When PRuW (space group Pnma, No. 62) is calculated with r²SCAN, the formation energy from the elements is -0.36 eV/atom.
When B₄C (space group Cm, No. 8) (gap: HSE06, wavelength: 589, thickness: 500) is calculated with r2SCAN with independent particles and HSE06's gap, the spread of the absorption onset energy E_onset between polarisations is 0.14 eV, the α at λ = 589 nm is 0.00 per μm, the theoretical maximum solar cell efficiency for a film 500 nm thick is 0.0 %, the IPA optical dielectric constant is 6.64 and the Abbe number V_d is 27.4.
We ran r2SCANh on SrMn2P2 (space group I4/mmm) and found that its formation energy from the elements is -1.01 eV/atom.
When Ba₅O₄ (space group I4/m, No. 87) is calculated with r²SCAN, the calculated E_g is 0.00 eV.
We ran HSE06 with spin-orbit coupling where it matters, averaged at 300 K, over all directions on Ba₂SnTe₅ (space group Pnma, No. 62) and found that its average effective mass of holes with the HSE06 hybrid functional is 0.55 m0.
When Mg4Zr (space group I4/mmm) is calculated with r²SCAN, the mass per unit volume is 2.81 g/cc, the energy relative to the most stable decomposition products is 16 meV per atom, the cohesive energy (E_coh) is 2.50 eV/atom and the D(E_F) is 0.48 per eV per atom.
We ran r2SCAN+rVV10 on As₃Ge₂Si (space group C2/m, No. 12) and found that its net magnetic moment μ is 0.00 Bohr magnetons per atom.
We ran HSE06, on the structure from r2SCAN+U, of the electrons alone, at long wavelengths on kutnahorite (C₂CaMnO₆) and found that its index of refraction calculated with HSE06 is 1.666 and its Δn (HSE06) is 0.189. As measured, it has a refractive index of 1.727 (kutnohorite, at 589 nm, in the basal plane) and a size of the birefringence of 0.19 (kutnahorite, at 589 nm).